* Si4O5N2/Si(001) interface, Si dangling bond (backed by three Si, a model of the Pb1 centre) with added OH near the interface, 1.1 Å from interface 2 on the Si side: HISS (remark: one site in one model; the site was built around H, so may be tight; a lower structure may be missing; not checked against measurements) OH binding energy (positive = bound) vs. the free radical, charge state 0 before and after 4.20 eV, binding energy (positive if bound) relative to a free OH radical (Fermi level at the VBM of Si) 3.98 eV, binding energy (positive if bound) relative to a free OH radical (Fermi level at mid-gap of Si) 4.20 eV, binding energy (positive if bound) relative to a free OH radical (Fermi level at the CBM of Si) 4.20 eV
* HCN(ads) → CN(ads) + H(ads) on the Cu(111) surface: harmonic transition-state theory on rev-vdW-DF2 (remark: this method missed its lab check on barriers) log10 k_fwd (s⁻¹) at 200 °C 4.5, log10 k_fwd (s⁻¹) at 300 °C 6.0, log10 k_fwd (s⁻¹) at 400 °C 7.0, log10 of the site-normalized backward rate constant in s⁻¹ at unit coverages, 300 °C 2.4, reactive sticking coefficient at 300 °C (log10) -6.1
* amorphous multicomponent oxide with In, Ga and Zn cations in a mole ratio of 2:1:3, O atom (bonded to 1 In, 1 Ga and 2 Zn; to 2 In and 2 Zn without the defect; 2.76 Å from the defect) at an O vacancy holding one H (charge -1; as H on metal; the missing O was bonded to 1 In and 2 Zn; nearest metals Zn at 1.9 Å, Zn at 2.2 Å, In at 2.4 Å, In at 2.8 Å and Zn at 3.1 Å): LAK on r2SCAN geometries (remark: such values missed their lab check; a learned potential made the glass; it may ionize in a larger cell; metals trap two of the electrons, and in HSE06 such forms are almost never as stable as charge +1) ¹⁷O quadrupolar coupling constant C_Q -2.29 MHz
* the reaction Rh(acac)(cod)* → Rh(acac)* + cod* on Rh(111) precovered with 10.2 Si per nm², 1.57 nm² cell, acac: acetylacetonate, cod: 1,5-cyclooctadiene: RPBE//rev-vdW-DF2 (remark: a bond is so stretched that an adsorbate may be little more than its pieces; an adsorbed state may be short-lived; the barrier may be far too high, as the path may not begin at the reactant's lowest pose; the surface itself rearranges; only an estimate, as no saddle converged) activation energy from the adsorbed reactant 1.75 eV
* amorphous InGaZnO4, O atom (neighbours Ga at 1.85 Å (which has 4 O), In at 2.10 Å (5 O), In at 2.14 Å (5 O)), defect-free, quenched sample 4, 1 eV broadening, energy scale calibrated to ZnO's measured peak: LAK with a full core hole on r2SCAN geometries (remark: not checked against measurements; a learned potential made the glass) O K-edge XANES peak cross-section (only peak) 0.98 Mb
* h-BN (space group P63/mmc), Pt on B's site: G0W0 from r2SCAN + r2SCAN+rVV10 relaxation energies (remark: spin-orbit coupling matters here, and is left out; less sure for a partly filled d or f shell; the host's gap may be too narrow; not converged with the cell's size; not checked against measurements) donor level (0/+) above Ev 2.00 eV
* a (110) superlattice of rock-salt MgO and BeO, 7 and 1 cation planes in turn, stress-free: r2SCAN+rVV10 (remark: not checked against measurements) ΔE vs. 0.875 rocksalt MgO + 0.125 wurtzite BeO 129.1 meV per formula unit
* gas-phase dissociative electron attachment e⁻ + Si(NMe2)(OMe) → Si(OMe)⁻ + NMe2: PBE0-D3(BJ)//ωB97X-D3(BJ) (remark: not checked against measurements) reaction threshold energy from thermochemistry at 0 K 3.24 eV
* unsupported 2-cation-layer (001) slab cleaved from ferroelectric o-ZrO2 (Pca21), polar axis along c, clean surfaces, labeled by the as-cut polarization: r2SCAN+rVV10 (remark: not checked against measurements; the film left that phase as it relaxed, and what it became depends on the search) effective coordination number (ECoN) of cation layer 1 from the positive polar face 4.7, effective coordination number (ECoN) of cation layer 2 from the positive polar face 4.7
* low quartz (silica), F–vacancy complex (FO–VO), charge state -1: r2SCAN meta-GGA (remark: such values missed their lab check) initial-state ΔBE(O 1s) vs. defect-free crystal (single atom at r = 3.3 Å from defect center) -0.59 eV, initial-state ΔBE(O 1s) vs. defect-free crystal (single atom at r = 4.0 Å from defect center) -0.63 eV, initial-state ΔBE(O 1s) vs. defect-free crystal (single atom at r = 4.3 Å from defect center) -0.69 eV, oxygen 1s initial-state core-level shift (CLS) in binding energy with respect to the pristine crystal, for the one atom with the lower value among 2 inequivalent types 4.4 Å from the center of the defect -0.81 eV, O 1s BE(defective) − BE(pristine), initial state only, single atom, higher-valued of 2 kinds of site at 4.4 Å from the defect centre -0.65 eV, initial-state ΔBE(O 1s) vs. defect-free crystal (single atom at r = 5.2 Å from defect center) -0.62 eV
* single gas-phase pair of neutral Al and Y atoms, lowest-energy state found, classical scattering from the repulsive branch, Al incident on Y at rest, as a function of laboratory energy: scalar-relativistic r2SCAN (remark: not checked against measurements) nuclear stopping cross section per target atom at a projectile energy of 130 eV 181 eV Å², nuclear stopping cross section per target atom at a projectile energy of 391 eV 302 eV Å², nuclear stopping cross section per target atom at a projectile energy of 1303 eV 481 eV Å², nuclear stopping cross section per target atom at a projectile energy of 3910 eV 672 eV Å²
* non-crystalline silicon oxycarbide containing 9 atom % C but no H (simulation cell Si42C10O64), reaction Si-C + NH3 → Si-NH2 + H-C of one molecule with one Si-C bond, mean value for 3 representative bonds: rev-vdW-DF2 on r2SCAN+rVV10 geometries (remark: the same calculation in r2SCAN+rVV10 missed its lab check on reaction energies; the glass is a bond-switching model) ΔEr with respect to the isolated gas molecule and the empty glass host (exothermic if < 0) 1.05 eV
* single gas-phase pair of neutral Be and Bi atoms, lowest-energy state found, ratio of the interatomic potential to the unscreened nuclear repulsion: scalar-relativistic r2SCAN (remark: not checked against measurements) screening function φ(0.15 Å) 0.299, screening function φ(0.2 Å) 0.223, screening function φ(0.25 Å) 0.174, screening function φ(0.3 Å) 0.138, screening function φ(0.35 Å) 0.111, screening function φ(0.4 Å) 0.0895
* solid Zn(tBu)2, 4 formula units per primitive unit cell of the Pnma molecular crystal: r2SCAN+rVV10//rev-vdW-DF2 (remark: the same calculation in rev-vdW-DF2 missed its lab check on differences between like compounds; melting and decomposition are ignored; a very soft mode may overstate the entropy and pressure) decadic logarithm of the saturation pressure p_sat in Pa at -25 °C -1.2, decadic logarithm of the saturation pressure p_sat in Pa at 25 °C 1.6, decadic logarithm of the saturation pressure p_sat in Pa at 75 °C 3.5, sublimation temperature at 1 Torr vapor pressure 311 K
* the transition state of the gas-phase reaction HfCpCl3 + cyclo[OSiH2OSiH2OSiH2OSiH2] → Hf(OSiH2OSiH2OSiH2OSiH2Cl)CpCl2, singlet path; second reactant: a molecular model of a siloxane ring of four Si; surface modeled: silica: ωB97X-D3(BJ) magnitude of the imaginary wavenumber 23 cm^-1, net Hirshfeld charge on the first reactant moiety 0.18 e
* the reaction CHCHO* → C2H2* + O* on Pt(111): rev-vdW-DF2 (remark: this method missed its lab check) activation energy from the adsorbed reactant 1.71 eV
* pseudomorphic W film on Al(110): rev-vdW-DF2 (remark: the same calculation in r2SCAN+rVV10 missed its lab check on wetting) layer 1 addition energy per atom, relative to the equilibrium bulk metal (negative: wets) 1.87 eV, differential formation energy per atom of monolayer 2 (reference: unstrained bulk metal) 0.19 eV, differential formation energy per atom of monolayer 3 (reference: unstrained bulk metal) 0.34 eV, first-monolayer wetting energy per unit area relative to the bulk metal (negative = wetting) 2.59 J/m², binding energy per atom of the first monolayer relative to free atoms (positive = bound) 6.86 eV, overlayer-to-subsurface energy difference per atom, E_sub − E_surf, for the first ML capped by one substrate layer -1.64 eV
* bare C54-TiSi2(001), C atom (bonded to 3 H and Al, and to Ti of the surface; one of 2 alike) of intact adsorbed AlMe2(OiPr), coverage 0.64 per nm²: PBEsol ΔSCF on r2SCAN+rVV10 geometries (remark: not checked against measurements; the thin slab distorts; the surface is metastable, as it has a lower form; a bond of the surface opens) C 1s core-electron binding energy shift (ΔCEBE) from C bonded to 3 H and Al in an isolated AlMe2(OiPr) molecule, with the adsorbate-free slab's work function added -1.67 eV
* aqueous half-reaction [VF3(H2O)3] + e⁻ ⇌ [VF3(H2O)3]⁻: LC-ωPBE-D3(BJ)/SMD//B3LYP-D4 with no outer waters and a literature proton hydration energy (remark: the same calculation in ωB97M-V/SMD missed its lab check; the method's mean absolute error on like measurements is 0.44 V) standard reduction potential vs. SHE -1.43 V
* gaseous GaMeBr2, name: dibromo(methyl)gallium: binary-encounter-Bethe (BEB) theory on Hartree-Fock orbitals with an ωB97M-V threshold (remark: not checked against measurements) total electron impact ionisation cross-section at 12 eV 0.575 Å², total electron impact ionisation cross-section at 15 eV 2.59 Å², total electron impact ionisation cross-section at 20 eV 6.00 Å², total electron impact ionisation cross-section at 30 eV 10.1 Å², total electron impact ionisation cross-section at 50 eV 13.2 Å², total electron impact ionisation cross-section at 70 eV 13.6 Å²
* OH-terminated amorphous Al2O3 (7.2 OH nm⁻²), reaction Ru(dmbd)(CO)3 → Ru(dmbd)(CO)2* + CO (Ru(dmbd)(CO)3 = tricarbonyl(2,3-dimethylbutadiene)ruthenium), lateral cell area: 1.11 nm²: ωB97M-V//r2SCAN+rVV10 (remark: not checked against measurements; one patch of a glass that a learned potential made; the slab has a lower form) energy change of reaction from isolated reactants to adsorbed products -0.17 eV, reaction energy between isolated reactants and isolated products 0.05 eV, reaction energy for desorption of the gaseous product 0.22 eV
* wurtzite AlN doped with 16.7% Y on the cation sites, (0001)-oriented film at +1% biaxial strain, single Al40Y8N48 special quasirandom structure, monodomain: GGA-PBEsol (remark: not checked against measurements) stiffness coefficient C11 289 GPa, stiffness coefficient C12 127 GPa, stiffness coefficient C13 114 GPa, stiffness coefficient C33 248 GPa, stiffness coefficient C44 94 GPa
* Pd3Pb2Te2 (space group Pmmn), relaxed using the r2SCAN functional, a the shortest axis and b the longest: LAK + Boltzmann transport with a constant mean free path (remark: the same calculation in r2SCAN missed its lab check) apparent carrier concentration from the magnitude of the mean Hall coefficient at 295 K 1.69 ×10²² cm⁻³, Hall mobility at 295 K divided by the mean free path in nm 1.06 cm² V⁻¹ s⁻¹
* single gas-phase pair of neutral Kr and In atoms, spin treatment: unrestricted, state: lowest found: scalar-relativistic LDA (remark: unlike r2SCAN's) net unpaired electron count at an internuclear distance of 0.6 Å 1